{"compound": "tetragonal Zn4FeZr5(110) slab", "space_group": "P4/mmm", "system": "9.2 Å film", "method": "r2SCAN+rVV10", "work function [eV]": 4.15}
{"compound": "CoIn2", "space_group": "Fddd", "system": "(100) surface, 3.9 Å film", "method": "DFT-HSE06", "calculated band gap [eV]": 0.00}
{"compound": "monoclinic AlMoTa2N2", "space_group": "P2_1/m", "system": "Zr_Ta defect (site 1 of 2), 1 in 8", "method": "DFT-HSE06", "density of states within about 0.4 eV of the Fermi level [states/eV per atom]": 0.247}
{"compound": "tetragonal Al4RhRu3", "space_group": "I4/mmm", "system": "neutral v_Rh defect, 40-atom cell", "method": "DFT-HSE06", "density of states within about 0.4 eV of the Fermi level [states/eV per atom]": 0.386}
{"compound": "tetragonal Fr2AsOF5(100) slab", "space_group": "I4mm", "system": "6.4 Å film", "method": "SCAN", "calculated smallest direct gap [eV]": 4.157}
{"compound": "HfTiIr4Ga2", "space_group": "Cmmm", "method": "r2SCAN+SOC", "calculated band gap [eV]": 0.00}
{"compound": "orthorhombic LiSb3O4Cl2(110) slab", "space_group": "Amm2", "system": "7.5 Å film", "method": "TM", "calculated smallest direct gap [eV]": 2.793}
{"compound": "scheelite-type strontium molybdate(VI)", "method": "TASK", "mean electron mass [m_e]": 2.92}
{"compound": "tetragonal AlPdFeHf", "space_group": "I-4m2", "method": "DFT-PBEsol", "lattice constant a [Å]": 4.359, "lattice constant c [Å]": 6.207}
{"compound": "hexagonal Co3IrNb2", "space_group": "P6_3/mmc", "system": "neutral v_Co defect, 36-atom cell", "method": "DFT-r2SCAN", "remark": "doubtful: the cells may be in different spin or electronic states, so their differences needn't come from the stated change", "density of states within about 0.4 eV of the Fermi level [states/eV per atom]": 1.123, "net spin moment of the cell [μB]": 27.98}
{"compound": "AgFeI4", "space_group": "I-4", "method": "DFT-r2SCAN", "remark": "not the ground state", "energy of formation [eV/atom]": -0.51}
{"compound": "LaYbH2O4", "space_group": "Pm", "method": "DFT-HSE06", "volume [Å³/atom]": 11.7}
{"compound": "rhombohedral Al4Ni2Mn", "space_group": "R-3m", "system": "Ag_Ni defect, 1 in 8", "method": "PBEsol+DMFT", "largest lasting moment of a d shell in the paramagnet [μB]": 1.917, "largest instantaneous moment of a d shell [μB]": 2.536}
{"compound": "tetragonal CuPt5Mg4", "space_group": "P4/mmm", "system": "neutral Cu_Mg defect (site 1 of 2), 40-atom cell", "method": "DFT-r2SCAN", "density of states within about 0.4 eV of the Fermi level [states/eV per atom]": 0.272}
{"compound": "Mg2Sn2P3As", "space_group": "C2", "system": "Ag substituting for Mg, 1 in 12", "method": "DFT-PBEsol", "substitution energy [eV]": 1.94}
{"compound": "monoclinic Pt4Sr3Ge2", "space_group": "C2/m", "method": "DFT-PBEsol", "lowest optical phonon at the zone centre (negative if imaginary) [cm⁻¹]": 48.43}